4H-SiC (P63mc), interstitial Au, net spin 1 μB at charge +2 and 0 μB at charge +1, in a metastable form at charge +1; DD-r2SCAN (remark: such values missed their lab check); 0 K emission peak width (FWHM) for capture of a CBM electron by the +2 charge state 0.32 eV